Simulation summary

crystal  symmetry  case  theory  result
Cs2Rb6K6Si4Te3F24  I4mm  -  HSE06 hybrid DFT  calculated band gap 2.9 eV
Y3W2SbO12  Pc  -  HISS  calculated bandgap energy Eg from HISS 3.30 eV; calculated HISS minimum direct gap minus fundamental gap 0.11 eV
Zr4MoC4N (21-30) surface  P6_3/mmc  -  r2SCAN meta-GGA  surface energy γ 2.6 J m⁻²
Sc2Al4O9  P-3c1  -  HSE06 hybrid DFT  calculated band gap 6.5 eV
CoIr2  P63/mmc  (20-21) surface  DFT-LDA  surface energy γ 3.0 J m⁻²
HoErB8 (221) surface  Cmmm  -  r²SCAN+rVV10  surface energy γ 2.4 J m⁻²
BaPtO3  Pm-3m  -  r2SCAN meta-GGA  calculated density 9.38 g/cm^3; cohesion energy 4.77 eV atom⁻¹; total density of states (TDOS) at EF 0.582 per eV per atom
CaRh2Zn3  P6/mmm  -  DFT (PBEsol)  net spin moment 0.0 Bohr magnetons per atom
NbS3-I (001) surface  -  -  r²SCAN+D4  surface energy γ 0.1 J m⁻²
Pd3Se  Cmcm  -  HSE06 hybrid DFT  calculated density 10.02 g/cm^3; energy relative to competing phases 14 meV per atom
Mg3In2Si3O12  Ia-3d  -  r2SCAN meta-GGA  formation energy per atom -2.7 eV atom⁻¹
Sc2V2O7  Fd-3m  -  r2SCAN meta-GGA  modulus of rigidity (G) 99 GPa; tensile modulus 259 GPa